[r2SCAN+rVV10] BaPdCu (space group #47), no spin: density = 6.93 g/cm³, cohesive energy = 3.88 eV/atom, states at Fermi level = 0.386 per eV per atom
[DFT (r2SCAN)] Ta2Hg (space group I4/mmm): density = 16.62 g/cm³, cohesive energy = 5.11 eV/atom, states at Fermi level = 1.023 per eV per atom
[DFT (r2SCAN)] NaPd₂Te₃ (space group #160): density = 6.93 g/cm³, energy above competing phases = 54 meV/atom, cohesive energy = 3.18 eV/atom, states at Fermi level = 0.54 per eV per atom
[rev-vdW-DF2] N (elemental nitrogen) (space group #136): density = 1.06 g/cm³, energy above competing phases = -47 meV/atom [expt.: N (solid): density = 1.03 g/cm³ (frozen solid)]
[DFT (r2SCAN)] Sr2AuGe3 (space group P6/mmm): density = 6.52 g/cm³, energy above competing phases = 9 meV/atom, cohesive energy = 3.82 eV/atom, states at Fermi level = 0.23 per eV per atom
[DFT (r2SCAN)] Be₂Si₈C₉ (space group #115): density = 3.14 g/cm³, energy above competing phases = 15 meV/atom, cohesive energy = 6.26 eV/atom
[r2SCAN+rVV10] RbCuHfS₃ (space group #63): density = 5.35 g/cm³, energy above competing phases = -111 meV/atom, cohesive energy = 4.97 eV/atom
[DFT (r2SCAN)] MgP2N4 (space group I-42d): density = 3.53 g/cm³, energy above competing phases = 197 meV/atom, cohesive energy = 4.60 eV/atom
[DFT (r2SCAN)] C49 titanium disilicide: density = 4.07 g/cm³, energy above competing phases = -16 meV/atom, cohesive energy = 5.22 eV/atom, states at Fermi level = 0.24 per eV per atom [expt.: density = 3.9 g/cm³ (C49)]
[DFT (r2SCAN)] Ac4IrCTeI (space group P3m1): density = 8.57 g/cm³, energy above competing phases = 103 meV/atom, cohesive energy = 5.07 eV/atom, states at Fermi level = 0.29 per eV per atom
[r2SCAN+rVV10] (CF₄)(NOF₃) (space group #1): density = 2.40 g/cm³, energy above competing phases = 0 meV/atom, cohesive energy = 3.44 eV/atom
[r2SCAN+U] Mn₂W₃O₈ (space group #186): density = 8.64 g/cm³, energy above competing phases = 92 meV/atom
[DFT (r2SCAN)] Zr₂Mo₂GeC₃ (space group #194): density = 7.69 g/cm³, energy above competing phases = 32 meV/atom, cohesive energy = 6.71 eV/atom, states at Fermi level = 0.54 per eV per atom
[DFT (r2SCAN)] Y₃GaN (space group #221): density = 5.48 g/cm³, energy above competing phases = -15 meV/atom, cohesive energy = 5.12 eV/atom, states at Fermi level = 0.37 per eV per atom
[DFT (r2SCAN)] MgTiNbN₃ (space group #186): density = 5.73 g/cm³, energy above competing phases = 9 meV/atom, cohesive energy = 6.07 eV/atom, states at Fermi level = 0.03 per eV per atom
[DFT (r2SCAN)] Ta₃C (space group #167): density = 15.24 g/cm³, energy above competing phases = 184 meV/atom, cohesive energy = 8.21 eV/atom, states at Fermi level = 1.02 per eV per atom
[DFT (r2SCAN)] Zr4Pd4Sn3Sb (space group P-43m): density = 8.16 g/cm³, energy above competing phases = 12 meV/atom, states at Fermi level = 0.28 per eV per atom
[DFT (r2SCAN)] Ru₂ZrSi (space group #225): density = 9.06 g/cm³, energy above competing phases = -1 meV/atom, cohesive energy = 6.53 eV/atom
[DFT (r2SCAN)] Ca₈Mg₂NiPt (space group #89): density = 2.80 g/cm³, energy above competing phases = 102 meV/atom, cohesive energy = 2.70 eV/atom, states at Fermi level = 0.77 per eV per atom
[r2SCAN+rVV10] ScSiSe₃ (space group #162): density = 4.22 g/cm³, energy above competing phases = 1 meV/atom, cohesive energy = 4.64 eV/atom
[DFT (r2SCAN)] CaMo₆S₈ (space group #2): density = 5.14 g/cm³, cohesive energy = 5.00 eV/atom, states at Fermi level = 0.342 per eV per atom
[r2SCAN+rVV10] CuGaSi2N4 (space group Pc): density = 5.07 g/cm³, energy above competing phases = 80 meV/atom, cohesive energy = 5.38 eV/atom
[r2SCAN+rVV10] As₂S₃ (arsenious sulfide) (space group #161): density = 3.17 g/cm³, energy above competing phases = 23 meV/atom, cohesive energy = 3.22 eV/atom [expt.: As2S3 (orpiment, P21/c): density = 3.48 g/cm³ (specific gravity); As2S3 (phase not stated): cohesive energy = 3.32 eV per atom (heats of formation)]
[r2SCAN+rVV10] In2Sn (space group P-3m1): density = 7.37 g/cm³, cohesive energy = 2.85 eV/atom, states at Fermi level = 0.51 per eV per atom